{"formula": "LaGa2(10-12) (P6/mmm)/InGaP2(100) (P-4m2) [zincblende (110)] Schottky contact", "xc": "r2SCAN+rVV10 with HSE06 band edges", "remark": "this method failed a lab check: a barrier's change between two metals on one substrate", "n-SBH [eV]": 1.09, "p-SBH [eV]": 0.69}
{"formula": "Be2Nb2O7 gate dielectric on 4H-SiC", "xc": "r2SCAN with hybrid band edges", "remark": "a learned potential made the glass; this method failed a lab check: barrier for electrons", "CBM of the insulator relative to the semiconductor [eV]": -0.425}
{"formula": "Ti2Ga/InAs(001) Schottky junction", "xc": "r2SCAN with HSE06 band edges", "remark": "this method failed its lab check", "n-SBH [eV]": -0.53, "p-SBH [eV]": 0.77}
{"formula": "Sn(110) (I41/amd)/GaGeTe(0001) (R-3m) Schottky contact", "xc": "r2SCAN+rVV10 with HSE06 band edges", "remark": "this method failed a lab check: a barrier's change between two metals on one substrate", "n-SBH [eV]": 0.49, "p-SBH [eV]": 0.31}